Within r2SCAN, Ag(100)|MgO|MgO|NiO is found to have a Φ of 3.77 eV, an ordering energy ΔE of 106 meV, an overlayer stress of 3.54 N/m and a separation work of 0.615 J m⁻².